Calculated properties

Li3Ag3Sn2 (space group Pmm2), antimony incorporated on the tin sublattice (Sb_Sn) (site 1 of 2), 1 in 8 by DFT-PBE -> substitution energy E_sub -0.2 eV
vacancy-ordered double perovskite Rb2SnBr6, lead incorporated on the tin sublattice (Pb_Sn), 1 in 4 by DFT (LDA) (remark: doubtful: it includes the strain energy of another functional's geometry) -> substitution energy E_sub 1.3 eV